MgHgSeTe [Pmm2], at the lattice parameters of CdHgSeTe
functional: PBEsol
lowest optical phonon at the zone centre (negative if imaginary): 29.61 cm⁻¹

ordered Hf<sub>0.75</sub>Ti<sub>0.25</sub>Fe<sub>2</sub> [R3m]
functional: PBEsol
remark: doubtful
lowest optical phonon at the zone centre (negative if imaginary): 83.53 cm⁻¹

HfV3SiC2 [Cmcm]
functional: PBEsol
lowest optical phonon at the zone centre (negative if imaginary): -37.42 cm⁻¹

FeCo2Pt3 [Cm]
functional: MACE-MPA-0 (machine-learned potential)
remark: doubtful
lowest optical phonon at the zone centre (negative if imaginary): 38.77 cm⁻¹